Simulation summary

compound  symmetry  method  result
LiScTiO4  Imma  r²SCAN  hole eff. mass (a direction) 1.2 m₀; effective hole mass along the crystallographic c axis 3.0 m₀; mh* along b 6.3 m₀
Li3(NH3)12AsSe4  I-43m  r²SCAN+rVV10  number of electrons in occupied 4s states per As atom 1.5; occupied As 4s band center relative to the valence band maximum -11.97 eV; number of electrons in occupied 4p states per As atom 2.9; occupied As 4p band center relative to the valence band maximum -5.32 eV; number of electrons in occupied 2p states per N atom 4.4; occupied N 2p band center relative to the valence band maximum -5.58 eV
SbOF (antimony(III) oxyfluoride)  P21/c  r²SCAN+rVV10  mean net atomic charge of Sb from Bader analysis 2.09 e; mean net atomic charge of O from Bader analysis -1.29 e; mean net atomic charge of F from Bader analysis -0.80 e
SrNiIn5  P4/mmm  r²SCAN  absorption cross section per unit volume of a small sphere in water from 400 to 700 nm 13 μm²/μm³; absorption cross section per unit volume of a small sphere in water from 700 to 1350 nm 3.4 μm²/μm³
Ag2ZnI3Br  Pmn21  r²SCAN+rVV10  avg. Bader vol. (Ag) 24.8 Å3; avg. Bader vol. (Zn) 15.1 Å3; avg. Bader vol. (I) 43.8 Å3; avg. Bader vol. (Br) 35.7 Å3
SrNi2(PO4)2  R-3  r²SCAN+U  compression modulus 83 GPa
RbCuH2  Fddd  r²SCAN  hole eff. mass (a direction) 0.56 m₀; effective hole mass along the crystallographic c axis 2.7 m₀; mh* along b 10 m₀
C32H34Cl4O6W2  P-1  r²SCAN+rVV10  conduction-band effective mass along a 8.2 m₀
Cs3RbZn2Cl8  P-3m1  r²SCAN+rVV10  number of electrons in occupied 3p states per Cl atom 5.7; occupied Cl 3p band center relative to the valence band maximum -0.99 eV
Ca2CuSn  P4/mmm  r²SCAN  perceptual lightness L* 81; CIE a* 3; colour coordinate b* 12; CIELAB chroma C* 12
Ba2PdCuP2  P-6m2  r²SCAN  volume per atom 23.9 Å³/atom
Ce3Nd4SmN8  R-3m  r²SCAN  Ce 5d projected DOS at the Fermi level (states/eV per Ce atom) 0.20; Ce 4f projected DOS at the Fermi level (states/eV per Ce atom) 1.78; Nd 5d projected DOS at the Fermi level (states/eV per Nd atom) 0.31; Sm 5d projected DOS at the Fermi level (states/eV per Sm atom) 0.17; N 2p projected DOS at the Fermi level (states/eV per N atom) 0.043
Sc3Pd12Cu  P4/mmm  r²SCAN  volume per atom 15.3 Å³/atom
Ca(OH)2 (slaked lime)  P-3m1  HSE  calculated band gap 6.13 eV
C12H16B2CaO6  P-1  r²SCAN+rVV10  number of electrons in occupied 2p states per O atom 5.0; occupied O 2p band center relative to the valence band maximum -3.77 eV
Li4Y3SbSe8  R-3m  r²SCAN  electron DOS mass mde 1.1 m₀; electron effective density of states (Nc) at 300 K 3e+19 per cm³; CB1–CB2 separation 0.00 eV; hole effective mass 0.60 m₀; hole density-of-states effective mass 1.9 m₀; effective density of states for holes at T = 300 K 6.3e+19 per cm³